First-principles data

Calculations on a surface Ge atom (bonded to 2 Ge, and to C of the adsorbate; level with the adsorbate-free surface's top heavy atom) beside reacted CH2 (inserted into a surface Ge-Ge bond) on adsorbate-free Ge(100) with buckled Ge-Ge dimers in a p(2×2) arrangement (adsorbate coverage of 0.78 per nm²) with r2SCAN ΔSCF on r2SCAN+rVV10 geometries (remark: a 3p hole stands in for the 3d one; other products may be lower) yield a Ge 3d5/2 binding energy (referenced to the vacuum level of the adsorbate-free surface, calibrated to one measured line) of 33.48 eV, a binding energy offset of the germanium 3d5/2 photoemission peak from the substrate's own peak of -0.32 eV, a ΔBE_initial(Ge 3d5/2) vs. substrate peak of -0.33 eV and a core-hole screening contribution to the Ge 3d5/2 BE shift relative to the substrate signal of 0.01 eV.
Calculations on a surface Ge atom (bonded to H, Si and Ge, and to S of the adsorbate; 0.1 Å below the adsorbate-free surface's top heavy atom) beside reacted SF4 (split into F3S (on Ge) and F (on Si)) on Si0.5Ge0.5(100)-(2×1), with one H on each dimer atom (coverage 0.82 per nm²) with r2SCAN ΔSCF on r2SCAN+rVV10 geometries (remark: its lab check passed, but had no case like this; one random arrangement of the alloy; a 3p hole stands in for the 3d one; other products may be lower) yield a Ge 3d5/2 binding energy (referenced to the vacuum level of the adsorbate-free surface, calibrated to one measured line) of 34.27 eV, a binding energy offset of the germanium 3d5/2 photoemission peak from the substrate's own peak of 0.63 eV, a ΔBE_initial(Ge 3d5/2) vs. substrate peak of 0.37 eV and a core-hole screening contribution to the Ge 3d5/2 BE shift relative to the substrate signal of 0.26 eV.
With RPBE ΔSCF on r2SCAN+rVV10 geometries, we obtain for a Ge atom (bonded to 4 Mo of the surface) of reacted GeCl4 (split into Ge (on Mo) and 4 × Cl (on Mo)) on clean Mo(110) surface (adsorbate coverage of 0.89 per nm²) (remark: its lab check passed, but had no case like this; a 3p hole stands in for the 3d one; other products may be lower) a Ge 3d5/2 binding energy (referenced to the Fermi level, calibrated to one measured line) of 28.03 eV.